Compound & Case & Method & Remark & Nearest-neighbor distance from the molecule's Mo to surface N [Å] & Δz of the precursor's Mo from the undisturbed layer's top heavy atom, positive above it [Å] & Bader net charge of the adsorbate [e] \\
\hline
a-Si$_{3}$N$_{4}$ slab terminated by NH$_{2}$ (4.3 nm⁻²) and NH (4.3 nm⁻²) & MoO2Cl2 adsorbed on a full inhibitor layer of butanoic acid (bound by nPrCOOH + NH2* → C4H7O2* + NH3; 4.3 per nm²), supercell area of 1.16 nm² & r²SCAN+rVV10 & one patch of a glass that a learned potential made; the slab has a lower form & 2.22 & -3.1 & -0.21 \\